Calculated properties

With r2SCAN meta-GGA, we obtain for interstitial O₂ in low-density a-InGaZnO₄ (5.53 g/cm³) (charge -2, as a peroxide ion, with O bonded to Zn at 2.01 Å, In at 2.25 Å, and O bonded to Zn at 1.99 Å, In at 2.27 Å) (remark: a learned potential made the glass; in a larger cell the conduction band may take its electrons) a O-O bond length of 1.491 Å, a highest harmonic wavenumber of the defect's atoms, with the host held of 858 cm-1 and a mean Bader charge of that O of -0.69 e.
Calculations on the reaction O-H* + MoOF4 → O-MoOF3* + HF at a full inhibitor layer of bis(dimethylamino)dimethylsilane (bound by SiMe2(NMe2)2 + H* → SiC4H12N* + C2H7N; 2.1 per nm²) on a-SiO₂ (4.1 OH/nm²) (1.45 nm² cell, gas at 10 Pa) with transition-state theory on rev-vdW-DF2//r2SCAN+rVV10 (remark: not checked against measurements; one patch of a glass that a learned potential made; the slab has a lower form; with estimated vibrations) yield a log10 of the net rate per site in s⁻¹, ignoring competing reactions (250 °C) of -4.6, a log10 of the net rate per site in s⁻¹, ignoring competing reactions (400 °C) of -3.8 and a log10 of the net rate per site in s⁻¹, ignoring competing reactions (550 °C) of -3.3.
With rev-vdW-DF2//r2SCAN+rVV10, we obtain for the reaction O-H* + HfCl4 → O-HfCl3* + HCl at a full inhibitor layer of aniline (bound by aniline + OH* → C6H6N* + H2O; 4.2 per nm²) on amorphous HfO2 with 6.7 OH per nm² (1.19 nm² cell) (remark: not checked against measurements; one patch of a glass that a learned potential made) a transition-state energy (relative to the separated reactants) of 0.88 eV, an activation barrier (from the adsorbed state) of 1.32 eV, a shift of the transition-state energy by the inhibitor (inhibited less uninhibited surface, each at its best site) of 2.19 eV, a reaction energy (from the separated reactants to the adsorbed products) of -0.39 eV and a reaction energy (from the separated reactants to the separated products) of -0.13 eV.
With rev-vdW-DF2, we obtain for the reaction RuCp2* → Ru(cyclo[CCHCHCHCH])(Cp)* + H* on Ru(10-11) (remark: this method puts whole depositions too far uphill) a reaction energy (each species adsorbed separately) of -3.00 eV.
With r2SCAN meta-GGA, we obtain for Ru at the Σ9 symmetric tilt boundary with GB plane (114) and tilt axis [11̄0] in bcc Mo (substituting on the most open Mo site, one solute atom per 0.84 nm²) (remark: this method missed its lab check) a segregation energy from a substitutional site in bulk Mo (negative if bound) of -0.30 eV.